First-principles data

Calculations on the breaking of the Si-Ge bond in a cluster model of SiGe, Si(GeH3)2F-GeH3, on reaction with F⁻ in the aqueous phase (microsolvated by 3 extra waters, 1 mol/L etchant, associative route) with r2SCAN-D4/SMD//B3LYP-D4 (remark: this method missed its lab check; the change with temperature is unreliable; ωB97M-V's barriers for Ge and SiGe are far above those from measured etch rates) yield a log10(k_Eyring/s⁻¹) per bond at 80 °C with 1 mol/L etchant of 4.1.
Calculations on Pca2₁ Hf0.5Zr0.5O2 with 6.25% La on cation sites, compensated by vacancies on 1.56% of O sites ((001)-oriented film at -2% epitaxial strain, biaxial, one Hf15Zr15La2O63 special quasirandom structure, uniform switching in which polar layers become spacers and vice versa) with HSE06 on r2SCAN+rVV10 geometries yield a theoretical E_gap (at the transition state) of 5.15 eV.
With r2SCAN+rVV10, we obtain for the reaction hexyne → C6H9* + H* (by C-H scission; hexyne = 3-hexyne) on clean Co(0001) surface (lateral cell area: 0.84 nm²) a C–H separation at the saddle point for the bond that breaks of 1.59 angstrom, a lower bound on the imaginary frequency of the transition state of 973 cm^-1 and a zero-point correction to the activation energy measured from the separated reactants of -0.18 eV.
With HSE06 hybrid DFT, we obtain for Pd2As (Cmc2_1) (r2SCAN-relaxed structure, a < c < b) a ballistic conductance per unit area across the (001) plane of 0.263 ×10¹⁵ S/m², a ballistic conductance per unit area across the (100) plane of 0.274 ×10¹⁵ S/m², a ballistic conductance per unit area across the (010) plane of 0.273 ×10¹⁵ S/m², a ballistic conductance per unit area across the (110) plane of 0.273 ×10¹⁵ S/m², a ballistic conductance per unit area across the (101) plane of 0.272 ×10¹⁵ S/m² and a ballistic conductance per unit area across the (011) plane of 0.271 ×10¹⁵ S/m².
Calculations on CH3O adsorbed on Ru(0001) precovered with 1.3 (EtCp) per nm² (1.59 nm² cell) with rev-vdW-DF2 yield a d(O_ads–Ru_surf), shortest of 2.16 angstrom, a length of the C–H bond in the adsorbed state of 1.10 angstrom and a length of the C–O bond in the adsorbed state of 1.43 angstrom.
With harmonic transition-state theory on r2SCAN+rVV10//rev-vdW-DF2, we obtain for the reaction BHI2* → BI2* + H* on Cu(111) (remark: the same calculation in rev-vdW-DF2 missed its lab check on barriers; only an estimate, as no saddle converged) a log10 kf(200 °C) in s⁻¹ of 13.0, a log10 kf(300 °C) in s⁻¹ of 13.1, a log10 kf(400 °C) in s⁻¹ of 13.1, a log10 kb (s⁻¹ per site, unit coverages) at 300 °C of 5.4 and a log10 of the reactive sticking coefficient at 300 °C of 0.0.
Calculations on an atomic H adlayer on the Mo/Si-terminated (110) surface of tetragonal MoSi2 (simulation cell of 1.25 nm² in the surface plane) with rev-vdW-DF2 (remark: not checked against measurements) yield an E_form per adsorbate (mean, 0.8 nm⁻², H2(g) reference) of -0.23 eV, an E_form per adsorbate (mean, 2.4 nm⁻², H2(g) reference) of -0.25 eV, an E_form per adsorbate (mean, 5.6 nm⁻², H2(g) reference) of -0.25 eV, an E_form per adsorbate (mean, 8.0 nm⁻², H2(g) reference) of -0.27 eV, an E_form per adsorbate (mean, 11.2 nm⁻², H2(g) reference) of -0.26 eV and an E_form per adsorbate (mean, 13.6 nm⁻², H2(g) reference) of -0.23 eV.
Calculations on gaseous PFCl2⁺ (doublet, cation of: dichlorofluorophosphine) with ωB97X-D3(BJ) yield a vibrational zero-point energy of 0.192 eV.
With ωB97M-V/SMD//B3LYP-D4, we obtain for the transition state in the aqueous cleavage of the Ge-Si bond of Ge(SiH3)2(OH)-SiH3 (a cluster model of SiGe) by HF2⁻ (3 further explicit waters, etchant at 1 mol/L, direct path with no adduct; at this point: Ge-F forms, Ge-Si breaks and 2 H transfers) (remark: a structure keeps a stray imaginary mode) a Wiberg bond index of the Ge–Si bond to the leaving group of 0.07, an IAO charge on the central Ge atom of 0.85 e, an IAO partial charge of the leaving silicon atom of -0.22 e and a bond order (Wiberg) of the nascent Ge–F bond of 0.52.
Calculations on the [RuF5(H2O)]²⁻ anion in water (S = 1/2 state in an octahedral environment) with B3LYP-D4/C-PCM with no outer waters yield a minimum Ru–F bond length of 1.999 angstrom, a largest ruthenium–fluorine bond distance of 2.040 angstrom and a Ru–Ow bond distance of 2.152 angstrom.
With r2SCAN+rVV10, we obtain for Zn/Ti co-substituted wurtzite GaN with cation-site fractions of 16.7% Zn and 16.7% Ti ((0001) thin film under 0% biaxial strain, one quasirandom Ga32Zn8Ti8N48 supercell) (remark: not checked against measurements) a low-frequency dielectric constant for E ⊥ c, clamped cell of 11.36 and a static dielectric constant along c at fixed strain of 13.14.
With optB88-vdW//r2SCAN+rVV10, we obtain for the reaction O-H* + HfCpCl3 → O-HfCl3* + CpH (HfCpCl3 = trichloro(cyclopentadienyl)hafnium) on Cu2O(100) with 5.6 bridging OH per nm² (a model of copper's native oxide) (1.43 nm² cell) (remark: r2SCAN+rVV10 missed its lab check on barriers; includes a rearrangement of the surface) a barrier height measured from the adsorbed state of 0.96 eV.
Calculations on Au/TiN(111) (Ti-terminated, clean), single adatom with RPBE (remark: the same calculation in r2SCAN+rVV10 missed its lab check on barriers; the program warned about an electronic state; the slab's magnetism may be an artefact) yield an adatom migration barrier for hopping in the most favorable direction of 0.110 eV.
Calculations on Heusler InNi2Mg (Fm-3m) (structure optimized with r2SCAN) with r2SCAN + Boltzmann transport with a constant mean free path (remark: this method missed its lab check; the mean Hall coefficient's sign depends on the scattering that is assumed; the bands' parts of the mean Hall coefficient nearly cancel, so unequal scattering could change even its sign) yield an ordinary Hall coefficient R0 in the weak-field limit at 295 K (negative for electron-like carriers) of 0.092 ×10⁻¹⁰ m³/C.
With ωB97X-D3(BJ), we obtain for gaseous FeOCl2 (name: dichlorooxoiron) a Fe–O distance of 1.575 angstrom, a distance between the central Fe atom and a coordinating Cl atom of 2.111 angstrom, a θ_Cl-Fe-Cl of 141 ° and a ∠Cl–Fe–O of 109 °.
Calculations on thermal atomic layer deposition of rhodium on Rh(211) from (1,3-butadiene)(cyclopentadienyl)rhodium with H2 as the co-reactant (doses: 10 Pa for 2 s then 100 Pa for 10 s, with 5 s purges) with a mean-field microkinetic model on r2SCAN+rVV10//rev-vdW-DF2 (worse than guessing on published processes) (remark: this model missed its lab check; every site acts as a step edge in the model; the precursor already loosens a ligand as it lands; the model has no sink for the precursor's carbon, so any that stays limits growth; the slab's lower magnetic state isn't used; no growth of Rh; that may be false, as this functional puts deposition too far uphill; a gap in growth may be false, as a full layer can jam in the model) yield a net growth per cycle (GPC) of Rh at 100 °C of 0.00 atoms/nm².